Crystal; System; Theory; Remark; Result
peroxide defect (q = +2) formed by hole self-trapping in amorphous In-Ga oxide with In:Ga = 1:1; on atoms within a few Å of an O site at the top of the valence band, originally bonded to In at 2.00 Å, In at 2.04 Å; DFT-r2SCAN; "a learned potential made the glass; not checked against measurements, and a related check on crystals missed; a single hole may be bound too weakly; one site in one model; includes a lasting rearrangement of the glass"; "transition level ε(+2/+1) measured down from the CBM 1.06 eV; transition level ε(+2/+1) measured from the VBM 0.36 eV"
F on O's site in amorphous InGaZnO4 of low density (5.53 g/cm³); at an O site originally bonded to Ga at 1.90 Å, Zn at 2.02 Å, In at 2.11 Å, Zn at 2.12 Å; DFT-r2SCAN; "a learned potential made the glass; not checked against measurements; one site in one model; in a larger cell the conduction band may take its electrons; the ion has left its site, so it's more like an interstitial near a neutral vacancy; includes a lasting rearrangement of the glass"; transition level ε(+1/-1) measured down from the CBM -0.68 eV